Within ωB97M-V/SMD//B3LYP-D4, the intermediate species in W–O bond rupture via H₃PO₄ attack on WO₂(OH)-OWO₂OH (a molecular model of WO₃) in aqueous medium (6 further explicit waters, etchant at 1 mol/L, a path on which the metal first binds the new group; at this point: with the bond whole and a new group other than water on the metal) is found to have a W-O Wiberg bond order (bond to the leaving group) of 0.82, an intrinsic atomic orbital charge on the central W of 2.13 e and an intrinsic atomic orbital charge on the leaving O of -0.80 e.
Within ωB97M-V/SMD//B3LYP-D4, the first transition state in the aqueous cleavage of the W-O bond of WO2(OH)-OWO2OH (a cluster model of WO3) by HO2⁻ (keeping its O-O bond) (3 further explicit waters, etchant at 1 mol/L, a path on which the metal first binds the new group; at this point: W-O forms) is found to have a W-O Wiberg bond order (bond to the leaving group) of 0.71 and a W-O Wiberg bond order (forming bond) of 0.03.